Calculated properties

With DFT (r2SCAN), we obtain for CaRh2Ga3 (space group No. 63) a Ca 3d projected DOS at the Fermi level (states/eV per Ca atom) of 0.40, a Rh 4d projected DOS at the Fermi level (states/eV per Rh atom) of 0.43, a Ga 4s projected DOS at the Fermi level (states/eV per Ga atom) of 0.035 and a Ga 4p projected DOS at the Fermi level (states/eV per Ga atom) of 0.33.
Calculations on NbCuGa (space group No. 139) with DFT (r2SCAN) yield a Nb 4d projected DOS at the Fermi level (states/eV per Nb atom) of 0.84, a Cu 3d projected DOS at the Fermi level (states/eV per Cu atom) of 0.11, a Ga 4s projected DOS at the Fermi level (states/eV per Ga atom) of 0.022 and a Ga 4p projected DOS at the Fermi level (states/eV per Ga atom) of 0.16.
With DFT (r2SCAN), we obtain for CoPt12In3 (space group No. 123) a Co 3d projected DOS at the Fermi level (states/eV per Co atom) of 0.62, a Pt 5d projected DOS at the Fermi level (states/eV per Pt atom) of 0.86, an In 5s projected DOS at the Fermi level (states/eV per In atom) of 0.14 and an In 5p projected DOS at the Fermi level (states/eV per In atom) of 0.10.
With DFT (r2SCAN), we obtain for Sr2TiRuO6 (space group No. 87) a Sr 4d projected DOS at the Fermi level (states/eV per Sr atom) of 0.022, a Ti 3d projected DOS at the Fermi level (states/eV per Ti atom) of 0.17, a Ru 4d projected DOS at the Fermi level (states/eV per Ru atom) of 1.23 and an O 2p projected DOS at the Fermi level (states/eV per O atom) of 0.086.
With DFT (r2SCAN), we obtain for RhPdBi2 (space group No. 164) a Rh 4d projected DOS at the Fermi level (states/eV per Rh atom) of 0.72, a Pd 4d projected DOS at the Fermi level (states/eV per Pd atom) of 0.33, a Bi 6s projected DOS at the Fermi level (states/eV per Bi atom) of 0.084 and a Bi 6p projected DOS at the Fermi level (states/eV per Bi atom) of 0.47.
With DFT (r2SCAN), we obtain for Y8Ru (space group No. 189) an Y 4d projected DOS at the Fermi level (states/eV per Y atom) of 0.80 and a Ru 4d projected DOS at the Fermi level (states/eV per Ru atom) of 0.35.
Calculations on Y3Mg3Pt2Ga (space group P-62m) with DFT (r2SCAN) yield an Y 4d projected DOS at the Fermi level (states/eV per Y atom) of 1.06, a Pt 5d projected DOS at the Fermi level (states/eV per Pt atom) of 0.19, a Ga 4s projected DOS at the Fermi level (states/eV per Ga atom) of 0.028 and a Ga 4p projected DOS at the Fermi level (states/eV per Ga atom) of 0.80.
Calculations on BaIn3Al (space group No. 107) with DFT (r2SCAN) yield a Ba 5d projected DOS at the Fermi level (states/eV per Ba atom) of 0.16, an In 5s projected DOS at the Fermi level (states/eV per In atom) of 0.043, an In 5p projected DOS at the Fermi level (states/eV per In atom) of 0.16 and an Al 3p projected DOS at the Fermi level (states/eV per Al atom) of 0.18.